First-principles data

clean Co(0001), surface Co atom (bonded to H and 9 Co; level with the adsorbate-free surface's top heavy atom; one of 6 alike) beside reacted GeH4 (split into GeH (on Co) and 3 × H (on Co)), 1.19 nm⁻² coverage; r2SCAN+rVV10 (remark: other products may be lower); cobalt–hydrogen bond length 1.76 Å; shortest Co-Co bond distance 2.40 Å; longest Co-Co bond distance 2.48 Å